Computed values

monoclinic TaAs$_2$ (C2/m, No. 12) by r2SCAN meta-GGA -> density 10.14 g cm⁻³, formation energy ΔE$_{cp}$ relative to the most competing phases -113 meV per atom, cohesive energy E$_c$ 5.10 eV/atom, density of states at the Fermi level 0.07 per eV per atom; vs experimental value: density 10.34 g/cm³ (NbAs2 type, X-ray density, X-ray diffraction)
orthorhombic Sc$_5$HfSe$_8$ (Immm, No. 71) by r2SCAN meta-GGA -> density 5.43 g cm⁻³, formation energy ΔE$_{cp}$ relative to the most competing phases 7 meV per atom, cohesive energy E$_c$ 5.21 eV/atom, density of states at the Fermi level 0.42 per eV per atom
Ti3N4 (R-3m) by r2SCAN meta-GGA -> density 4.23 g cm⁻³, formation energy ΔE$_{cp}$ relative to the most competing phases 190 meV per atom, cohesive energy E$_c$ 6.26 eV/atom
monoclinic Sr2CdMoO6(010) (P2_1/c), against: GaAs by r2SCAN meta-GGA -> ionisation potential from a semi-local functional 6.45 eV, depth of the conduction band minimum below the vacuum level in semilocal DFT 3.63 eV
monoclinic LiAgZnGeS$_4$ (Pc, No. 7) by HSE06 hybrid DFT -> magnetic moment per atom 0.00 μB per atom
SrV2O6 (Pbcn) by r2SCAN meta-GGA -> magnetic moment per atom 0.00 μB per atom
rhombohedral MgZnSi$_2$O$_6$ (R3, No. 146) by r2SCAN meta-GGA -> average volume per atom 8.4 Å3/atom
tetragonal Sn$_{16}$HTe$_{16}$ (I4mm, No. 107), no spin by r2SCAN+rVV10 -> density 6.37 g cm⁻³, cohesive energy E$_c$ 3.20 eV/atom, density of states at the Fermi level 0.049 per eV per atom